- NiSiZn (Pnma, #62): DFT (r2SCAN) bulk modulus 136 GPa
- C<sub>4</sub>N<sub>8</sub>O<sub>12</sub>SeTeY<sub>12</sub> (P2/m, #10): DFT (r2SCAN) bulk modulus 123 GPa
- Br<sub>7</sub>H<sub>2</sub>Mg<sub>3</sub>Rb<sub>3</sub> (Cmcm, #63): r2SCAN+rVV10 bulk modulus 18 GPa
- BaLa<sub>12</sub>MoO<sub>24</sub>Sn<sub>2</sub> (P-1, #2): DFT (r2SCAN) bulk modulus 113 GPa